Computed values

[DFT-PBEsol] monoclinic hafnium oxide (P21/c, no. 14), H atom occupying an O lattice site (HO), threefold O site, charge +1: dNN(H–O) = 2.42 Å, bond-stretching force constant k between H and its nearest O neighbor = 1.9 eV/Å², distance between H and its 2nd closest neighboring O atom = 2.46 Å, bond-stretching force constant between hydrogen and its 2nd closest oxygen atom = 1.8 eV/Å²
[DFT-HSE06] monoclinic zirconia, H atom occupying an O lattice site (HO), threefold O site, charge +1: distance between H and its 2nd closest neighboring O atom = 2.48 Å, bond-stretching force constant between hydrogen and its 2nd closest oxygen atom = 1.8 eV/Å²
[DFT-r2SCAN] bixbyite indium oxide (Ia-3, no. 206), H interstitial (H_i), charge +1: dNN(H–O) = 0.99 Å, bond-stretching force constant k between H and its nearest O neighbor = 37.0 eV/Å², distance between H and its 2nd closest neighboring O atom = 1.77 Å, bond-stretching force constant between hydrogen and its 2nd closest oxygen atom = -1.7 eV/Å², dNN(H–In) = 2.27 Å, bond-stretching force constant k between H and its nearest In neighbor = 3.0 eV/Å²